crystal, symmetry, case, theory, ionization potential [eV]
monoclinic Ga7BN8, "Cm, monoclinic", "(001) face, GaBN2 termination above Ga2N2, from the bulk band edges", HSE06, 6.6
monoclinic Ba2SrIrO6, "C2/m, monoclinic", "(001) face, half a layer of Sr termination above O, from the bulk band edges", r2SCAN, 2.3